Within r2SCAN meta-GGA, CaLa2Ga2 (space group P4/mbm) is found to have an average QTAIM charge of La of 1.16 e and an average QTAIM charge of Ga of -1.65 e.
Within r2SCAN+rVV10, ThRhSb (space group F-43m) is found to have an average QTAIM charge of Th of 1.76 e, an average QTAIM charge of Rh of -1.13 e and an average QTAIM charge of Sb of -0.63 e.
tetragonal Y2AuGa (space group P4/mmm, No. 123) was studied in r2SCAN meta-GGA, where its average QTAIM charge of Y equals 1.62 e, its average QTAIM charge of Au equals -1.72 e and its average QTAIM charge of Ga equals -1.52 e.
Within r2SCAN meta-GGA, Sr3Ni2Si3 (space group Cmcm) is found to have an average QTAIM charge of Sr of 1.29 e, an average QTAIM charge of Ni of -0.84 e and an average QTAIM charge of Si of -0.73 e.
Ca2LaRhPt2Pb3 (space group Amm2) was studied in r2SCAN meta-GGA, where its average QTAIM charge of Ca equals 1.40 e, its average QTAIM charge of La equals 1.52 e, its average QTAIM charge of Rh equals -0.86 e, its average QTAIM charge of Pt equals -1.46 e and its average QTAIM charge of Pb equals -0.18 e.
Within r2SCAN meta-GGA, RbAcGeO4 (space group P21/m) is found to have an average QTAIM charge of Rb of 0.88 e, an average QTAIM charge of Ac of 2.30 e, an average QTAIM charge of Ge of 2.33 e and an average QTAIM charge of O of -1.38 e.
Within r2SCAN meta-GGA, orthorhombic ordered Ba0.5Ca0.5Cu5 (space group Pmmm, No. 47) is found to have an average QTAIM charge of Ba of 1.15 e, an average QTAIM charge of Ca of 1.40 e and an average QTAIM charge of Cu of -0.26 e.
Within r2SCAN meta-GGA, rhombohedral Pd5Ag2 (space group R-3m, No. 166) is found to have an average QTAIM charge of Pd of -0.06 e and an average QTAIM charge of Ag of 0.14 e.